Simulation summary

C14H9BrO3S (space group P21) / r²SCAN+rVV10 shifted to the HSE06 gap / theoretical maximum power conversion efficiency of a 0.5 μm thick solar cell from direct absorption 5.9 %